| crystal | space group | case | method | remark | result |
|---|---|---|---|---|---|
| interstitial O near the interfaces of the ZrO₂/SiO₂ stack on Si(001) | - | 0.2 Å into the amorphous SiO2 from interface 3, the second interface of SiO2 with ZrO2, bonded to 1 O + 2 Zr at charge 0, bonded to 2 Zr at charge -2 | HSE06 | one site in one model; the defect moves or rebonds away from this site; its depth differs with its charge | net spin moment (charge state -1) 1 μB; length of the O atom's shortest bond, to Zr (charge state -1) 2.011 Å; intrinsic atomic orbital (IAO) charge of the O atom (charge state -1) -0.56 e; largest Hirshfeld spin of one atom, on O (charge state -1) 0.51 μB |
| a single Mn adatom at an A step (with a square microfacet) of Pt(111) | - | - | PBEsol | the same calculation in r2SCAN+rVV10 missed its lab check on barriers | hopping barrier on the upper terrace 0.162 eV; hopping barrier along the step's foot 0.633 eV; barrier for descending the step by a hop, from its upper edge 0.404 eV; Ehrlich-Schwoebel barrier by a hop (descent saddle less terrace saddle) 0.234 eV; barrier for descending the step by exchange, from its upper edge 0.457 eV; Ehrlich-Schwoebel barrier by exchange (descent saddle less terrace saddle) 0.287 eV |
| Ge(100)-p(2×2) (clean, buckled dimers) | - | C atom (in C2H6Al; bonded to 3 H and Al; one of 2 alike) of the adsorbed product of the step AlMe3 → AlMe2* + Me*, areal coverage of 0.78 per square nanometer | r2SCAN ΔSCF on r2SCAN+rVV10 geometries | not checked against measurements; the product may have lower forms | core-level C 1s binding-energy shift (relative to C bonded to 3 H and Al in gaseous AlMe3) -1.70 eV; initial-state part of the C 1s shift (relative to C bonded to 3 H and Al in gaseous AlMe3) 0.30 eV; final-state (screening) part of the C 1s shift (relative to C bonded to 3 H and Al in gaseous AlMe3) -2.00 eV |
| α-gallium nitride | - | Sn at the Ga position adjacent to B at the Ga position, charge +1, C1 symmetry, local vibrational mode: the 6th highest of 7, in a phonon gap | r²SCAN | - | share of the mode's kinetic energy (on the defect's B) 0.23; share of the mode's kinetic energy (on an N 1.65 Å from the defect's B) 0.18; share of the mode's kinetic energy (on an N 1.70 Å from the defect's B) 0.17; share of the mode's kinetic energy (on an N 1.63 Å from the defect's B) 0.12; share of the mode's kinetic energy (on an N 1.67 Å from the defect's B) 0.11; angle of the motion from the c axis (for the defect's B) 62 degrees |
| monoclinic zirconium dioxide | - | Y at the Zr position adjacent to Al at the Zr position, charge -1, spin 1/2, about C1 symmetry, nucleus: Zr with 7 O at 2.08 to 2.22 Å, 3.2 Å from the atom with the most spin | r2SCAN on HSE06 geometries | this charge is never the stable one | quadrupole coupling eQVzz/h of ⁹¹Zr -22.3 MHz; net spin on the atom (in its Voronoi cell) -0.005 electrons |
| Mg_6 on clean MgO(100) | - | most favorable adsorption geometry found, cluster unreacted with the surface | r2SCAN+rVV10 | this method missed its lab check; a larger cell may hold a lower, longer shape | binding energy per atom against isolated adatoms (positive if bound) 0.38 eV; energy to detach one atom as an isolated adatom 0.88 eV; energy per atom relative to the bulk metal 0.89 eV; binding energy per atom against free atoms (positive if bound) 0.93 eV; energy to split into adsorbed clusters of 4 and 2 atoms 1.19 eV; energy to split into adsorbed clusters of 3 and 3 atoms 1.40 eV |
| hexagonal La2O3 | P-3m1 | Zr on La's site next to interstitial O, charge +2, spin 1/2, about C1 symmetry, nucleus: O with 4 La at 2.36 to 2.45 Å, 3.78 Å from the atom with the most spin | DD-PBE0 on HSE06 geometries | - | isotropic ¹⁷O hyperfine coupling a -3.50 MHz; axial ¹⁷O hyperfine coupling b (A∥ = a + 2b) -3.87 MHz; quadrupole coupling eQVzz/h of ¹⁷O -0.48 MHz; net spin on the atom (in its Voronoi cell) 0.022 electrons |
| beta-gallium(III) oxide | - | O vacancy adjacent to N at the O position, first O site 3-coordinate by Ga, mean 1.91 Å, second O site 4-coordinate by Ga, mean 2.01 Å, spin-only moments 0 μB (charge +1) and 1 μB (charge 0), charge +1 in a higher-lying local minimum | HISS | one charge is never the lowest (negative U); the host also self-traps holes; such values missed their lab check | vertical emission energy if radiative (hole capture at charge 0) 2.22 eV |
| copper | Fm3̄m, cubic | bromine atoms randomly occupying copper lattice sites, 5.8 defects per 100 lattice sites, static lattice, directionally averaged | PBEsol + Kubo-Greenwood | - | residual resistivity 50.8 μΩ cm; residual resistivity per defect concentration 8.8 μΩ cm per % of sites |
| amorphous HfO2 with 6.7 OH per nm², then modified (added HCl: 5.0 per nm²) | - | recoil ejection of HfCl2 from the surface, centre-of-mass kick of 7.127 eV on HfCl₂ along the outward normal, anchored by 4 Hf-O and 1 Hf-Cl bonds, Hf 1.85 Å under the highest atom, 1.19 nm² cell, 0 K, one trajectory, fragment defined as the kicked atoms plus attached ligands, excluding any that came off | r2SCAN molecular dynamics | may be off, as the trajectory didn't conserve energy well; a learned potential made the glass | rise of the departing fragment (at 23.8 fs) 0.53 Å; rise of the departing fragment (at 52.3 fs) 1.02 Å; rise of the departing fragment (at 94.3 fs) 1.51 Å; rise of the departing fragment (at 158.8 fs) 2.01 Å; rise of the departing fragment (at 229.3 fs) 2.51 Å; rise of the departing fragment (at 307.3 fs) 3.01 Å |
| cubic yttria | - | Zr at the Y position, charge 0, spin 1/2, on the Y site with 6 O at a mean 2.28 Å, about C3 symmetry, nucleus: Y with 6 O at 2.25 to 2.32 Å, 3.5 Å from the atom with the most spin, mean of 3 alike | HSE06 | - | net spin on the atom (in its Voronoi cell) 0.001 electrons; net s spin on the atom (in its PAW sphere) 0.001 electrons; net d spin on the atom (in its PAW sphere) 0.001 electrons |
| clean (0001) face of Al₂O₃ in the alpha phase | - | F atom (bonded to Ti, and to Al of the surface; one of 3 alike) of intact adsorbed TiF4, areal coverage of 0.73 per square nanometer | r2SCAN ΔSCF on r2SCAN+rVV10 geometries | its lab check passed, but had no case like this; partly dissociated, with a bond stretched by over 18% | core-level F 1s binding energy (from the vacuum level of the adsorbate-free surface, calibrated to one measured line) 691.18 eV |
| the reaction Ir(CH2CHCH2)(CO)3* → Ir(CH2CHCH2)(CO)2* + CO* on Ir(211) precovered with 7.7 O per nm² | - | 1.82 nm² cell | optB88-vdW//rev-vdW-DF2 | the same calculation in rev-vdW-DF2 missed its lab check on clean surfaces' barriers | energy of the transition state relative to the gas-phase reactant -2.09 eV |
| O diffusion toward the bulk at the Pd(111) surface | - | O coverage 5.0 nm⁻² (3 per cell), least strongly bound atom, lowest-energy subsurface site at depth ≤ 2.15 Å → lowest-energy site at depth 2.15–4.3 Å, others stay on the surface | r2SCAN+rVV10 on rescaled rev-vdW-DF2 geometries | not checked against measurements | overall barrier (without zero-point energy) 1.78 eV |
| third transition state in the aqueous cleavage of the Si-C bond of Si(OH)F2-CH2SiH3 (a cluster model of SiC or SiCO) by two HF | - | 3 further explicit waters, etchant at 1 mol/L, its parts already together, associative path; at this point: Si-C breaks and 3 H transfers | ωB97M-V/SMD//B3LYP-D4 | - | Si-C Wiberg bond order (bond to the leaving group) 0.47; intrinsic atomic orbital charge on the central Si 1.94 e; intrinsic atomic orbital charge on the leaving C -1.12 e |
| the reaction Al(N(CH3)2)2* → Al(N(CH3)2)* + N(CH3)2* on Al-terminated Ni2Al3(10-11) | - | - | RPBE//rev-vdW-DF2 | - | activation barrier from the adsorbed reactant 0.73 eV |
| clean GaAs(110) surface after uptake of 0.7 O atoms/nm² | - | reaction 1/2 O2(g) → O(surface), lateral cell area of 1.35 nm² | RPBE//r2SCAN+rVV10 | r2SCAN+rVV10 missed its lab check on metals; a rebuilt layer, which a real surface needn't reach | mean reaction energy (from zero up to this coverage) -1.70 eV |
| amorphous InGaZnO4 (cooled at 270 K/ps) | - | O atom (of those within 4 Å) whose 1s level changes most at an O vacancy (charge +2) | r2SCAN with half a core hole | such values missed their lab check; a learned potential made the glass; some sites aren't minima in HSE06; some sites include a lasting rearrangement of the glass | shift of the centroid of the O K-edge absorption (relative to the same atom without the defect, mean over the 6 sites where it's bonded to 1 In and 2 Ga) -0.17 eV; shift of the centroid of the O K-edge absorption (relative to the same atom without the defect, mean over the 5 sites where it's bonded to 1 In, 1 Ga and 2 Zn) -0.11 eV |
| dissociative ionization of gaseous ZrCl₃(NiPr₂) to ZrCl₃⁺ + NiPr₂ + 2e⁻ by electron impact | - | - | PBE0-D3(BJ)//ωB97X-D3(BJ) | not checked against measurements | thermochemical threshold energy at 0 K 11.69 eV |
| InP | P63mc | (10-10) surface, wurtzite structure, 18.0 Å slab, relaxed in the 1×1 cell, cut between atomic planes 2.41 Å apart, with In and P outermost on both sides, for the outermost P atom | r²SCAN | - | outward displacement from the bulk site 0.24 Å; lateral displacement from the bulk site 0.15 Å; Bader charge -0.81 e; shortest P-In distance 2.446 Å |
| H-saturated diamond(100)-(2×1) dimer rows, one H per dimer atom | - | etch step (*C)2(*CH)CH + I(g) → (*C)2(*CH)C• + HI(g) (I• taking H), lateral cell area of 1.01 nm² | HSE06-D3(BJ)//r2SCAN+rVV10 with a CCSD(T) cluster correction | this method missed its lab check on barriers; no saddle was found; semilocal DFT tends to lower or remove radicals' barriers; the gas has taken charge in one state, which semilocal DFT tends to put too low | activation barrier (from the adsorbed state) 1.76 eV |
| amorphous In-Ga-Zn-O (In:Ga:Zn = 3:1:1) | - | O atom (bonded to 2 In and 1 Ga; 3.48 Å from the defect) at interstitial H (charge -1; as a hydroxyl; nearest metals Ga at 2.4 Å, In at 2.5 Å, In at 2.6 Å, Ga at 2.9 Å and In at 3.1 Å) | LAK on r2SCAN geometries | such values missed their lab check; a learned potential made the glass; it may ionize in a larger cell; metals trap two of the electrons, and in HSE06 such forms are almost never as stable as charge +1; includes a lasting rearrangement of the glass | quadrupole coupling C_Q of ¹⁷O 4.75 MHz |
| Al vacancy near the SiO₂/polar-Al₀.₂₅Ga₀.₇₅N interfaces | - | 5.8 Å into the Al0.25Ga0.75N from interface 1, the metal face, (0001), of Al0.25Ga0.75N against SiO2, at a site bonded to 4 N, Fermi level at the VBM of Al0.25Ga0.75N, against fcc Al | HISS | one site in one model; the defect moves or rebonds away from this site; not converged with the cell's size; an unsure charge correction; a hybrid's energy for a metal is a doubtful reference; not checked against measurements | formation energy (charge +4) 4.84 eV; formation energy (charge +3) 5.56 eV |
| a-SiO₂ with 4.1 surface OH sites per nm² | - | band of the C-H stretch of CH bonded to two C and Hf (5 modes per cell) at the reacting site before the step O-H* + (O)2Hf(C5H5)(NMe2)* → (O)3Hf(C5H5)* + HNMe2 (earlier: HfCp(NMe2)3 binds at O-H and loses NMe2 as HNMe2, then the grafted group loses NMe2 as HNMe2 to another O-H), lateral cell size 1.5 nm² | r2SCAN+rVV10 | such values missed their lab check in r2SCAN+rVV10; one small patch, and a learned potential made the glass | harmonic wavenumber of the band's lowest mode 3198 cm-1; harmonic wavenumber of the band's highest mode 3230 cm-1 |